Calculated properties

With GFN1-xTB (tight binding), we obtain for 10H-silicon carbide (P3m1) (+1% isotropic strain within the (10-10) plane) a strain energy of 3.155 meV per atom and a mean in-plane stress σ<sub>∥</sub> (positive = tensile) of 4.418 GPa.
With PET-MAD-S 1.6 (machine-learned potential), we obtain for Ca<sub>3</sub>MgSr<sub>2</sub>Ba<sub>6</sub> (Imm2) (+1.5% strain along [100], no Poisson relaxation) a strain energy of 0.739 meV per atom and a tension-positive uniaxial stress of 0.307 GPa.
Calculations on Li2TlAlSe4 (I-4) (-2% biaxial strain in the (001) plane) with MS2 yield a strain energy of 2.560 meV per atom and a mean in-plane stress σ<sub>∥</sub> (positive = tensile) of -0.813 GPa.
With GFN1-xTB (tight binding), we obtain for Ga3AlPAs3 (P3m1) (-2% biaxial strain in the (0001) plane) a strain energy of 8.081 meV per atom and a mean in-plane stress σ<sub>∥</sub> (positive = tensile) of -2.988 GPa.
With SevenNet-0 (machine-learned potential), we obtain for ordered Mg<sub>0.5</sub>Cd<sub>0.5</sub>Se (R3m) (-2.4% uniaxial strain parallel to [0001]) a strain energy of 2.732 meV per atom and a tension-positive uniaxial stress of -1.213 GPa.
Calculations on InAuZr (F-43m) (-2.25% (111) biaxial strain, out-of-plane dimension fixed) with PBEsol yield a strain energy of 21.53 meV per atom and a mean in-plane stress σ<sub>∥</sub> (positive = tensile) of -7.204 GPa.
With r²SCAN+rVV10, we obtain for trigonal selenium (P3<sub>1</sub>21) (+2% uniaxial strain parallel to [0001]) a strain energy of 2.028 meV per atom and a tension-positive uniaxial stress of 1.239 GPa.
With r²SCAN+D3(BJ), we obtain for InAuRa<sub>2</sub>O<sub>4</sub> (P4/mmm) (+1.5% isotropic strain within the (110) plane) a strain energy of 4.887 meV per atom and a mean in-plane stress σ<sub>∥</sub> (positive = tensile) of 2.690 GPa.